Task: estimate the PBE0 result for a Sr atom occupying a Zr lattice site complexed with a N atom occupying an O lattice site in monoclinic zirconia.
Answer: transition level above valence band (+3/+2) 1.64 eV and transition level above valence band (-1/-3) 3.00 eV

Task: estimate the r2SCAN + spin-orbit coupling result for holes in Sr3Rh8B6 in Fmmm (remark: The undoped crystal's own electrons and holes change the coefficient by 10 μV/K or more up to 10²¹ per cm³ at 300 K, up to 10²¹ at 600 K and up to 10²¹ at 900 K, and the second set's often at heavier doping and lower temperature too. Those values, of which some even have their sign reversed, hang on the overlap, and on giving electrons and holes the same relaxation time. r2SCAN can close a real gap).
Answer: Seebeck coefficient at 900 K (doping 1e+18 per cm³) 3 μV/K, Seebeck coefficient at 900 K (doping 1e+19 per cm³) 3 μV/K and Seebeck coefficient at 900 K (doping 1e+21 per cm³) -3 μV/K